Calculated properties

According to r2SCAN, Mn substituting for Sc at the Al3Sc(111)/Ta-terminated WC-type TaN(0001) coincidence interface (area per solute 0.87 nm², supercell with 1:4 surface cells, rotation angle 0°, in-plane strains in TaN of -1.6% and -1.6%) (remark: this method missed its lab check; an idealized interface, with no sites tried inside the TaN; the host has moments that may be an artifact; the conductor would break within itself first) has a Rice-Wang change in the work of separation per solute atom (negative if embrittling) (solute on the Al3Sc fracture surface) of 0.09 eV and a change in the work of separation per area (solute on the Al3Sc fracture surface) of 0.02 J/m². According to r2SCAN, N at the Σ7 (321)[-111] symmetric tilt grain boundary in fcc Cu (one solute atom per 0.96 nm²) (remark: only its sign was checked against measurements) has a Rice-Wang change in the work of separation per solute atom (negative if embrittling) (solute at its most stable site on either fracture surface) of -0.50 eV and a change in the work of separation per area (solute at its most stable site on either fracture surface) of -0.08 J/m². According to RPBE, Sn substituting for Al at the Σ3 (111)[1-10] symmetric tilt grain boundary in CsCl-type NiAl (one solute atom per 0.57 nm²) (remark: not checked against measurements; the fracture surfaces are metastable) has a Rice-Wang change in the work of separation per solute atom (negative if embrittling) (solute at its most stable site on either fracture surface) of -1.33 eV. According to r2SCAN, Ti substituting for Hf at the (110) twin boundary in monoclinic HfO2 (charge 0, one solute atom per 1.15 nm²) (remark: not checked against measurements; the cut leaves faces that lie above the crystal's plain ones) has a Rice-Wang change in the work of separation per solute atom (negative if embrittling) (solute left where the cleavage finds it) of -0.33 eV, a change in the work of separation per area (solute left where the cleavage finds it) of -0.05 J/m² and a free-surface segregation energy from a substitutional site in bulk HfO2 (negative if bound) (solute left where the cleavage finds it) of -0.69 eV. At the RPBE level, Rh (fcc) sigma-9 (114)[1-10] symmetric tilt boundary containing Ge (solute coverage of one atom per 1.23 nm²) (remark: only its sign in r2SCAN was checked against measurements; the fracture surfaces are metastable) shows a Rice-Wang change in the work of separation per solute atom (negative if embrittling) (solute left where the cleavage finds it) of -0.93 eV. According to r2SCAN, Nb solute atom at the [1-10]-axis Σ11 symmetric tilt CSL boundary on the (113) plane of fcc Ir (solute coverage of one atom per 0.86 nm²) (remark: only its sign was checked against measurements) has a Rice-Wang change in the work of separation per solute atom (negative if embrittling) (solute left where the cleavage finds it) of 0.42 eV and a change in the work of separation per area (solute left where the cleavage finds it) of 0.08 J/m². According to PBEsol, V at the Σ5 (310)[001] symmetric tilt grain boundary in bcc Mo (one solute atom per 0.78 nm²) (remark: only its sign in r2SCAN was checked against measurements) has a Rice-Wang change in the work of separation per solute atom (negative if embrittling) (solute at its most stable site on either fracture surface) of -0.07 eV. According to PBEsol, Ru (hcp) sigma-7 (21-30)[0001] symmetric tilt boundary containing Y (solute coverage of one atom per 0.61 nm²) (remark: only its sign in r2SCAN was checked against measurements; the host has moments that may be an artifact) has a Rice-Wang change in the work of separation per solute atom (negative if embrittling) (solute left where the cleavage finds it) of -0.73 eV. At the PBEsol level, Ni substituting for Sc at the Σ5 (310)[001] symmetric tilt grain boundary in L1_2-Al3Sc (solute coverage of one atom per 1.06 nm²) (remark: not checked against measurements) shows a Rice-Wang change in the work of separation per solute atom (negative if embrittling) (solute at its most stable site on either fracture surface) of -0.29 eV. At the RPBE level, Cu at the W Σ3 (112) symmetric tilt GB with [1-10] tilt axis (bcc) (solute coverage of one atom per 0.74 nm²) (remark: only its sign in r2SCAN was checked against measurements) shows a Rice-Wang change in the work of separation per solute atom (negative if embrittling) (solute left where the cleavage finds it) of -1.01 eV. At the r2SCAN level, Zn at the Mo(110)/α-quartz SiO2(0001) coincidence interface with O-terminated SiO2 (area per solute 1.19 nm², supercell with 17:6 surface cells, rotation angle 4.7°, in-plane strains in SiO2 of -0.9% and -4.3%) (remark: this method missed its lab check; an idealized interface, with no sites tried inside the SiO2; the partner has distorted; the conductor would break within itself first; the fracture surfaces are metastable; the bare oxygen-rich face may have a lower form) shows a Rice-Wang change in the work of separation per solute atom (negative if embrittling) (solute on the Mo fracture surface) of -1.57 eV and a change in the work of separation per area (solute on the Mo fracture surface) of -0.21 J/m². At the r2SCAN level, Ru on the Si site at the (114)[1-10] symmetric tilt grain boundary in C11b WSi2 (solute coverage of one atom per 0.82 nm²) (remark: not checked against measurements; the fracture surfaces are metastable) shows a Rice-Wang change in the work of separation per solute atom (negative if embrittling) (solute left where the cleavage finds it) of 1.38 eV, a change in the work of separation per area (solute left where the cleavage finds it) of 0.27 J/m² and a free-surface segregation energy from a substitutional site in bulk WSi2 (negative if bound) (solute left where the cleavage finds it) of -2.30 eV. At the r2SCAN level, Mo at the Cu(111)/TiN(111) coincidence interface with N-terminated TiN (area per solute 0.66 nm², supercell with 4:3 surface cells, rotation angle 30°, in-plane strains in TiN of -2.4% and -2.4%) (remark: this method missed its lab check; an idealized interface, with no sites tried inside the TiN; the two sides sheared, so it depends on the coverage) shows a Rice-Wang change in the work of separation per solute atom (negative if embrittling) (solute on the Cu fracture surface) of 1.65 eV and a change in the work of separation per area (solute on the Cu fracture surface) of 0.40 J/m². According to r2SCAN, gallium at the coincidence-lattice interface between Mo(110) and bcc Ta(110) (1 solute per 0.63 nm², 9:8 surface unit cell match, twist angle 19.5°, Ta strain 1.1% and 1.1%) (remark: this method missed its lab check; an idealized interface, with no sites tried inside the Ta; an atom of the conductor has entered the other material) has a Rice-Wang change in the work of separation per solute atom (negative if embrittling) (solute on the Ta fracture surface) of -1.07 eV and a change in the work of separation per area (solute on the Ta fracture surface) of -0.27 J/m². At the r2SCAN level, Si substituting for Al at the metastable form of the coincidence interface of Al-terminated θ-CuAl2(001) with Ta-terminated WC-type TaN(0001) (one solute atom per 1.08 nm², matched at 3:15 surface cells, rotated by 15°, TaN strained by 0.1% and -3.7%) (remark: this method missed its lab check; an idealized interface, with no sites tried inside the TaN; the clean interface may be only metastable; the fracture surfaces are metastable; the host has moments that may be an artifact; the conductor would break within itself first) shows a Rice-Wang change in the work of separation per solute atom (negative if embrittling) (solute on the TaN fracture surface) of -0.73 eV and a change in the work of separation per area (solute on the TaN fracture surface) of -0.11 J/m². At the PBEsol level, Al at the coincidence interface of W(001) with TiN(001) (one solute atom per 0.80 nm², matched at 8:9 surface cells, rotated by 45°, TiN strained by -0.2% and -0.2%) (remark: the same calculation in r2SCAN missed its lab check; an idealized interface, with no sites tried inside the TiN) shows a Rice-Wang change in the work of separation per solute atom (negative if embrittling) (solute on the TiN fracture surface) of 2.08 eV. According to PBEsol, the (101) twin boundary of MnP-structure NiSi doped with O on an interstitial site (solute coverage of one atom per 1.01 nm²) (remark: not checked against measurements; the fracture surfaces are metastable) has a Rice-Wang change in the work of separation per solute atom (negative if embrittling) (solute left where the cleavage finds it) of -0.37 eV. At the RPBE level, interstitial C at the metastable form of the coincidence interface of NiAl(110) with N-terminated wurtzite AlN(000-1) (one solute atom per 0.93 nm², matched at 8:11 surface cells, rotated by 12.4°, AlN strained by 3.7% and -2.7%) (remark: the same calculation in r2SCAN missed its lab check; an idealized interface, with no sites tried inside the AlN; the clean interface may be only metastable; the fracture surfaces are metastable; the conductor would break within itself first) shows a Rice-Wang change in the work of separation per solute atom (negative if embrittling) (solute on the NiAl fracture surface) of -0.40 eV. At the PBEsol level, Ti at the Cu(111)/W(110) coincidence interface (1 solute per 1.11 nm², 10:8 surface unit cell match, twist angle 5.3°, W strain -0.3% and -2.3%) (remark: the same calculation in r2SCAN missed its lab check; an idealized interface, with no sites tried inside the W; the conductor would break within itself first) shows a Rice-Wang change in the work of separation per solute atom (negative if embrittling) (solute on the Cu fracture surface) of 0.37 eV. At the r2SCAN level, Mn at the coincidence interface of Rh(111) with Ti(0001) (one solute atom per 1.00 nm², matched at 16:13 surface cells, rotated by 13.9°, Ti strained by 1.6% and 1.6%) (remark: this method missed its lab check; an idealized interface, with no sites tried inside the Ti; the conductor would break within itself first) shows a Rice-Wang change in the work of separation per solute atom (negative if embrittling) (solute on the Rh fracture surface) of -0.26 eV and a change in the work of separation per area (solute on the Rh fracture surface) of -0.04 J/m². According to RPBE, Zn at the Ir(111)/TiN(111) coincidence interface with Ti-terminated TiN (area per solute 1.02 nm², supercell with 16:13 surface cells, rotation angle 13.9°, in-plane strains in TiN of 0.8% and 0.8%) (remark: the same calculation in r2SCAN missed its lab check; an idealized interface, with no sites tried inside the TiN; the conductor would break within itself first) has a Rice-Wang change in the work of separation per solute atom (negative if embrittling) (solute on the Ir fracture surface) of -0.65 eV. At the r2SCAN level, silver at the coincidence-lattice interface of ruthenium (0001) with the nitrogen-terminated (111) face of TiN (area per solute 1.01 nm², supercell with 16:13 surface cells, rotation angle 13.9°, in-plane strains in TiN of 0.3% and 0.3%) (remark: this method missed its lab check; an idealized interface, with no sites tried inside the TiN) shows a Rice-Wang change in the work of separation per solute atom (negative if embrittling) (solute on the Ru fracture surface) of -1.02 eV and a change in the work of separation per area (solute on the Ru fracture surface) of -0.16 J/m². According to r2SCAN, indium segregated at the Cu(111)∥N-terminated wz-AlN(000-1) coincidence interface (area per solute 0.72 nm², supercell with 13:9 surface cells, rotation angle 13.9°, in-plane strains in AlN of -2.2% and -2.2%) (remark: this method missed its lab check; an idealized interface, with no sites tried inside the AlN; the cell's two interfaces act on each other across the thin layer; the fracture surfaces are metastable; the conductor would break within itself first) has a Rice-Wang change in the work of separation per solute atom (negative if embrittling) (solute on the Cu fracture surface) of -0.45 eV and a change in the work of separation per area (solute on the Cu fracture surface) of -0.10 J/m². At the r2SCAN level, Ta substituting for Ti at the (131) twin boundary in C54 TiSi2 (one solute atom per 0.73 nm², with a the shortest axis and c the longest) (remark: not checked against measurements) shows a Rice-Wang change in the work of separation per solute atom (negative if embrittling) (solute at its most stable site on either fracture surface) of -0.04 eV, a change in the work of separation per area (solute at its most stable site on either fracture surface) of -0.01 J/m² and a free-surface segregation energy from a substitutional site in bulk TiSi2 (negative if bound) (solute at its most stable site on either fracture surface) of 0.04 eV. At the PBEsol level, As_Si at the coincidence interface of tetragonal MoSi2(110) with elemental Ru(0001) (1 solute per 1.24 nm², 7:19 surface unit cell match, twist angle 4.2°, Ru strain 1.6% and 1.3%) (remark: the same calculation in r2SCAN missed its lab check; an idealized interface, with no sites tried inside the Ru; the conductor would break within itself first) shows a Rice-Wang change in the work of separation per solute atom (negative if embrittling) (solute on the Ru fracture surface) of -1.04 eV. At the RPBE level, Co on the W site at the tetragonal WSi2(110)/Si-terminated 3C-SiC(111) coincidence interface (area per solute 0.71 nm², supercell with 4:9 surface cells, rotation angle 0.2°, in-plane strains in SiC of -1.7% and -2.5%) (remark: the same calculation in r2SCAN missed its lab check; an idealized interface, with no sites tried inside the SiC) shows a Rice-Wang change in the work of separation per solute atom (negative if embrittling) (solute on the WSi2 fracture surface) of -0.80 eV. According to RPBE, Ti at the coincidence interface of Ir(111) with Ti(0001) (one solute atom per 1.02 nm², matched at 16:13 surface cells, rotated by 13.9°, Ti strained by 2.7% and 2.7%) (remark: the same calculation in r2SCAN missed its lab check; an idealized interface, with no sites tried inside the Ti; the interface's composition is only metastable; the conductor would break within itself first) has a Rice-Wang change in the work of separation per solute atom (negative if embrittling) (solute on the Ti fracture surface) of 3.36 eV. According to PBEsol, Sb substituting for Si at the coincidence interface of Si-terminated CoSi2(111) with bcc Ta(110) (1 solute per 1.22 nm², 5:8 surface unit cell match, twist angle 24.7°, Ta strain 0.5% and -1.5%) (remark: the same calculation in r2SCAN missed its lab check; an idealized interface, with no sites tried inside the Ta; the conductor would break within itself first) has a Rice-Wang change in the work of separation per solute atom (negative if embrittling) (solute on the Ta fracture surface) of -1.73 eV. According to r2SCAN, Ru replacing Si at the coincidence heterointerface of the tetragonal polymorph of MoSi2, (110) face, and the Ta-terminated (0001) face of WC-prototype TaN (area per solute 0.71 nm², supercell with 4:9 surface cells, rotation angle 0.1°, in-plane strains in TaN of 2.8% and 2.5%) (remark: this method missed its lab check; an idealized interface, with no sites tried inside the TaN; may not be fully relaxed; the host has moments that may be an artifact; the conductor would break within itself first) has a Rice-Wang change in the work of separation per solute atom (negative if embrittling) (solute on the TaN fracture surface) of 0.25 eV and a change in the work of separation per area (solute on the TaN fracture surface) of 0.06 J/m². According to RPBE, Co substituting for Si at the coincidence interface of C54 TiSi2(001) with Ti-terminated TiN(111) (one solute atom per 1.38 nm², matched at 7:19 surface cells, rotated by 4.2°, TiN strained by -3.1% and -3.6%, with a the shortest axis and c the longest) (remark: the same calculation in r2SCAN missed its lab check; an idealized interface, with no sites tried inside the TiN; may depend strongly on the coverage; the host has moments that may be an artifact; the interface was relaxed in a higher electronic state; the conductor would break within itself first) has a Rice-Wang change in the work of separation per solute atom (negative if embrittling) (solute on the TiSi2 fracture surface) of -0.34 eV. According to RPBE, phosphorus substituted on an Si site at the coincidence interface of Pnma NiSi(010) with Ta-terminated TaN(0001) in the WC structure (area per solute 1.42 nm², supercell with 5:19 surface cells, rotation angle 7.4°, in-plane strains in TaN of 3.5% and -3%) (remark: the same calculation in r2SCAN missed its lab check; an idealized interface, with no sites tried inside the TaN; the conductor would break within itself first) has a Rice-Wang change in the work of separation per solute atom (negative if embrittling) (solute on the NiSi fracture surface) of -0.66 eV. At the PBEsol level, Mn substituting for Si at the Σ9 (221)[1-10] symmetric tilt grain boundary in fluorite CoSi2 (one solute atom per 1.27 nm²) (remark: not checked against measurements) shows a Rice-Wang change in the work of separation per solute atom (negative if embrittling) (solute at its most stable site on either fracture surface) of 0.47 eV.